crystal  system  functional  result
gaseous YCp2Br  name: bromobis(cyclopentadienyl)yttrium  ωB97X-D3(BJ)  Hirshfeld charge on Y 0.57 e; Hirshfeld (stockholder) charge per cyclopentadienyl fragment -0.11 e; Hirshfeld charge on Br -0.35 e
gaseous YCl3(py)  name: trichloro(pyridine)yttrium  ωB97X-D3(BJ)  Hirshfeld charge on Y 0.64 e; Hirshfeld charge q(Cl) per atom -0.32 e; Hirshfeld group charge of pyridine 0.34 e
gaseous YCl3(thf)⁻  doublet, anion of: trichloro(tetrahydrofuran)yttrium  ωB97X-D3(BJ)  Hirshfeld charge on Y 0.16 e; least positive chlorine partial atomic charge (Hirshfeld) -0.41 e; highest Hirshfeld charge on any Cl atom -0.38 e; net Hirshfeld charge of the tetrahydrofuran ligand 0.02 e; Y Hirshfeld spin population 0.84; minimum Hirshfeld atomic spin population ρs(Cl) 0.01